crystal	symmetry	theory	result
scandium tin antimonide (Sc$_{6}$Sn$_{2}$Sb)	P-62m	DFT (r2SCAN)	N(E$_{F}$) 0.78 per eV per atom
strontium copper antimonide (SrCu$_{4}$Sb$_{2}$)	P4$_{2}$/mnm	DFT (r2SCAN)	bulk resistivity times mean free path along the axis where the product is largest 30.0 ×10⁻¹⁶ Ω m²
Ag2AlGeS4	I-4	DFT (r2SCAN)	net spin moment 0.00 μ_B/atom
niobium sulfide (NbS)	I4$_{1}$md	DFT (r2SCAN)	enthalpy of formation -1.08 eV per atom